compound, space group, case, functional, result
CaPdAuAg, I-4m2, "Cd_Au, 1 out of 8", DFT (r2SCAN), "a 4.216 angstrom; cell length c 8.472 angstrom; ⟨d_NN⟩ (dopant site, 12-fold coordination) 3.002 angstrom; ΔV/V (per-atom volumes) 0.612 %"
CdZn4Se3Te2, Imm2, "(010) slab, 8.4 Å thick layer", vdW-DF-C09, ionisation energy 5.2 eV
Hf2S3Se, P2_1/m, -, r2SCAN+D3(BJ), a 6.334 angstrom; b 3.661 angstrom; cell length c 11.98 angstrom
Hf4Ti3CN6, R3m, "S_N (site 2 of 6), 16.7% S-doped", DFT (LDA), DOS near E_F (about ±0.4 eV) 0.377 states/eV per atom
FeF2, -, "(001) film, about 10 Å thick, with Cl for the outermost F", DFT (r2SCAN), total magnetic moment per atom 1.3 μB per atom
Hf3PAs, Cmcm, -, DFT (r2SCAN), a 3.550 angstrom; b 12.17 angstrom; cell length c 8.988 angstrom; ρ_calc 10.97 g/cc; mean NN distance 2.573 angstrom; average nearest-neighbor distance around Hf (CN = 4) 2.638 angstrom
CaLa2Zn, P4mm, "(110) slab, 7.7 Å thick layer", r2SCAN+SOC, work function φ 2.8 eV
CaInAs, P4/nmm, "(110) surface, 11.7 Å film", WC, DOS near E_F (about ±0.2 eV) 0.270 states/eV per atom
BaSc2S3, P-3m1, "(11-20) slab, 7.6 Å thick layer", DFT (r2SCAN), work function φ 2.2 eV
Sc7Co2S2, Imm2, "(010) surface, 13.5 Å film", DFT (r2SCAN), surface energy σ 2.0 J/m^2
1T-NbS2, P-3m1, -, GFN1-xTB (tight binding), DOS near E_F (about ±0.4 eV) 0.936 states/eV per atom
wurtzite CdSe, -, "Mn_Cd, 1 out of 18", PBEsol+DMFT, largest local d moment surviving at long times in the paramagnet 4.818 Bohr magnetons; highest instantaneous on-site magnetic moment of the d electrons 4.837 Bohr magnetons